Simulation summary

compound  space group  theory  result
BaSrAu2Bi2  P-3m1  r²SCAN+rVV10  bulk modulus K 48 GPa
La2Pd5Ga4  Fmmm  r²SCAN  width of the hyperbolic region 0.00 eV; mean imaginary part of the interband dielectric function from 800 to 2500 nm 42
Ti2CoPd  P4/mmm  r²SCAN  Vzz at the Ti nucleus 0.25 ×10²¹ V/m²; ηQ(Ti) 0.00; Ti quadrupolar coupling constant CQ (absolute value) 1.47 MHz; highest Ti NQR frequency 0.314 MHz; Vzz at the Co nucleus 0.74 ×10²¹ V/m²; ηQ(Co) 0.00
GdZn3N3  P63/mmc  r²SCAN  conduction-band effective mass 0.17 m_e
YIrB  P-6m2  r²SCAN  interband ε2 at 0.5 eV 18; interband ε2 at 0.75 eV 29; interband ε2 at 1 eV 26; interband ε2 at 1.25 eV 19; interband ε2 at 1.5 eV 14; interband ε2 at 2 eV 10
C6H6BrCdNO3  P-1  r²SCAN+rVV10  b-axis hole effective mass 2.7 m_e; valence-band hole effective mass at an angle of 8° to the reciprocal axis c* 6.2 m_e; hole eff. mass (2° from bc-plane normal) 24 m_e
HoAcO3  Pnma  r²SCAN  c-axis hole effective mass 2.1 m_e; mh* (∥ a) 4.0 m_e; b-axis hole effective mass 4.7 m_e
Y8NiAg2  Cm  r²SCAN  total magnetic moment per atom 0.11 μ_B/atom